harmonic transition-state theory on optB88-vdW//rev-vdW-DF2 gives CH3CH2I* → CH2CH2I* + H* on Cp-precovered Mo(110) (2.3 Cp/nm²) (A = 1.75 nm²) (remark: the same calculation in rev-vdW-DF2 missed its lab check on clean surfaces' barriers; the saddle is mainly another motion than the bond's breaking; further bonds break past the saddle) a log10 of the forward rate constant in s⁻¹ at 200 °C of 12.1, a log10 of the forward rate constant in s⁻¹ at 300 °C of 12.1 and a log10 of the forward rate constant in s⁻¹ at 400 °C of 12.1. harmonic transition-state theory on r2SCAN+rVV10//rev-vdW-DF2 predicts that HCOOH(a) → CHOH(a) + O(a) on Ir(211) precovered with 1.6 hexafluoroacetylacetonato ligands/nm² (1.82 nm² cell, hfac: hexafluoroacetylacetonate) (remark: the same calculation in rev-vdW-DF2 missed its lab check on clean surfaces' barriers) has a log10 of the forward rate constant in s⁻¹ at 200 °C of 1.6, a log10 of the forward rate constant in s⁻¹ at 300 °C of 3.4, a log10 of the forward rate constant in s⁻¹ at 400 °C of 4.7 and a base-10 logarithm of the per-site reverse rate constant in s⁻¹ at 300 °C and unit coverages of 2.8. harmonic transition-state theory on rev-vdW-DF2 gives AlCl2I(a) → AlCl2(a) + I(a) on the Al-terminated (100) face of NiAl (remark: this method missed its lab check on barriers) a log10 of the forward rate constant in s⁻¹ at 200 °C of 11.0, a log10 of the forward rate constant in s⁻¹ at 300 °C of 11.3, a log10 of the forward rate constant in s⁻¹ at 400 °C of 11.5, a base-10 logarithm of the per-site reverse rate constant in s⁻¹ at 300 °C and unit coverages of 9.8 and a log10 of the probability of reaction per surface impingement from the gas at 300 °C of 0.0. harmonic transition-state theory on r2SCAN+rVV10//rev-vdW-DF2 predicts that the elementary step CH3OH* → CH3* + OH* over Rh(211) at a (Cp) precoverage of 1.7 per nm² (A = 1.78 nm²) (remark: the same calculation in rev-vdW-DF2 missed its lab check on clean surfaces' barriers; the layer rearranges into a higher form than its reference, and a lower one may exist; the search may have missed a lower arrangement of the layer; the slab's lower magnetic state isn't used) has a log10 of the forward rate constant in s⁻¹ at 200 °C of -3.4, a log10 of the forward rate constant in s⁻¹ at 300 °C of -0.5, a log10 of the forward rate constant in s⁻¹ at 400 °C of 1.6, a base-10 logarithm of the per-site reverse rate constant in s⁻¹ at 300 °C and unit coverages of -11.1 and a log10(reaction probability per collision from the gas) at 300 °C, site blocking by the layer ignored of -9.6. harmonic transition-state theory on rev-vdW-DF2 gives the reaction C2H6* → 2 CH3* on Al/Cu-terminated θ-CuAl2(101) (remark: this method missed its lab check on barriers) a log10 of the forward rate constant in s⁻¹ at 200 °C of -11.8, a log10 of the forward rate constant in s⁻¹ at 300 °C of -7.5, a log10 of the forward rate constant in s⁻¹ at 400 °C of -4.4, a base-10 logarithm of the per-site reverse rate constant in s⁻¹ at 300 °C and unit coverages of -7.7 and a log10 of the probability of reaction per surface impingement from the gas at 300 °C of -19.6. harmonic transition-state theory on rev-vdW-DF2 gives the reaction Ru(CH2CHCHCH2)(PhEt)* → Ru(CH2CHCCH2)(PhEt)* + H* on Ru(10-15) precovered with 11.8 H per nm² (1.69 nm² cell, PhEt: ethylbenzene) (remark: this method missed its lab check on clean surfaces' barriers; an adsorbate's ring lies on the surface, and has nearly left its metal; may be too fast, as any rise to the separated fragments isn't counted) a log10 of the forward rate constant in s⁻¹ at 200 °C of 6.2, a log10 of the forward rate constant in s⁻¹ at 300 °C of 7.5 and a log10 of the forward rate constant in s⁻¹ at 400 °C of 8.3. harmonic transition-state theory on rev-vdW-DF2 predicts that the reaction Si2H6* → 2 SiH3* on Si-terminated C54-TiSi2(111) precovered with 5.9 I per nm² (A = 1.36 nm²) (remark: this method missed its lab check on clean surfaces' barriers; the layer has a lower arrangement that the search missed; the saddle has no imaginary mode on a rigid slab; the surface itself rearranges; the layer rearranges into a higher form than its reference, and a lower one may exist) has a log10 of the forward rate constant in s⁻¹ at 200 °C of -3.2, a log10 of the forward rate constant in s⁻¹ at 300 °C of -0.9, a log10 of the forward rate constant in s⁻¹ at 400 °C of 0.6 and a log10(reaction probability per collision from the gas) at 300 °C, site blocking by the layer ignored of -13.0. harmonic transition-state theory on r2SCAN+rVV10//rev-vdW-DF2 gives the reaction AlH(N(CH3)3)* → Al(N(CH3)3)* + H* on Al/Cu-terminated η2-CuAl(001) (axes b < c < a) (remark: the same calculation in rev-vdW-DF2 missed its lab check on barriers) a log10 of the forward rate constant in s⁻¹ at 200 °C of 5.4, a log10 of the forward rate constant in s⁻¹ at 300 °C of 6.8, a log10 of the forward rate constant in s⁻¹ at 400 °C of 7.8 and a base-10 logarithm of the per-site reverse rate constant in s⁻¹ at 300 °C and unit coverages of 9.3.